When Bi4Cl4S3Se (Pm, #6) is calculated with r2SCAN+D3(BJ), the average nearest-neighbor distance around S (CN = 3) is 2.683 Å and the average nearest-neighbor distance around Se (CN = 3) is 2.784 Å.
We ran r2SCAN+D3(BJ) on Cu2SSe3V (Cm, #8) and found that its average nearest-neighbor distance around S (CN = 3) is 2.216 Å and its average nearest-neighbor distance around Se (CN = 3) is 2.355 Å.
When PtSSnTe3 (P1, #1) is calculated with rev-vdW-DF2, the average nearest-neighbor distance around S (CN = 3) is 2.556 Å.
When TaS3 (tantalum trisulfide) (P2_1/m, #11) is calculated with r2SCAN+D3(BJ), the average nearest-neighbor distance around S (CN = 3) is 2.496 Å.
We ran hybrid DFT (HSE06) on Al8C2O3S5 (P1, #1) and found that its average nearest-neighbor distance around S (CN = 3) is 2.283 Å.
We ran rVV10 on FeNb2S6 (C2/m, #12) and found that its average nearest-neighbor distance around S (CN = 3) is 2.475 Å.
We ran DFT (r2SCAN) on ordered Al2Te0.5S1.5Se (Cm, #8) and found that its average nearest-neighbor distance around S (CN = 3) is 2.304 Å and its average nearest-neighbor distance around Te (CN = 3) is 2.638 Å.
When AsMnS3Se (P-1, #2) is calculated with r2SCAN+rVV10, the average nearest-neighbor distance around S (CN = 3) is 2.396 Å.